Simulation summary

r2SCAN+rVV10 run on anatase TiO2 supercell of 8 formula units with 2 V substituting for Ti and 2 N for O, lowest in energy of the arrangements tried, cell shape and volume relaxed, space group P21 (remark: not checked against measurements) finished: average length of the bonds to titanium = 1.944 Å, length of the shortest bond to any titanium atom = 1.878 Å, CN_eff(Ti) = 5.8, largest deviation of Ti from its ideal lattice site = 0.12 Å, average length of the bonds to vanadium = 1.814 Å, length of the shortest bond to any vanadium atom = 1.657 Å